DFT-HSE06 gives B≡Ge3 in place of •Ge≡Ge3 near the (001) Ge/GeO2 interface (0.8 Å into the Ge from interface 1) (remark: one site in one model; not checked against measurements) a passivation reaction energy (negative if exothermic) exchanging atoms with α-rhombohedral B and Ge (Fermi level at mid-gap of Ge) of 1.06 eV.